Simulation summary

vacancy-ordered double perovskite Cl6HfRb2; r²SCAN+rVV10; atomic volume 28.0 Å³/atom
AgIIn2Se3 [Cm]; hybrid DFT (HSE06); computed minimum direct band gap 1.36 eV
TlLuTe2 [R-3m]; r²SCAN+rVV10; ΔH_f -1.15 eV per atom
BiNaSe2 [R-3m]; DD-r²SCANH with spin-orbit coupling; DD-r2SCANH minimum direct gap minus fundamental gap 0.08 eV
Ag2ZnI4 [I-42m]; DD-RSH-CAM with spin-orbit coupling; computed difference between the lowest direct and fundamental band gaps (E_dir − E_g) in DD-RSH-CAM 0.00 eV
inverse Heusler CoMn2Si; DFT (r2SCAN); atomic volume 11.2 Å³/atom
AgGa2IS3 [Cm]; hybrid DFT (HSE06); computed band gap 2.15 eV
Br6K2Ti [Fm-3m]; hybrid DFT (HSE06); computed minimum direct band gap 2.56 eV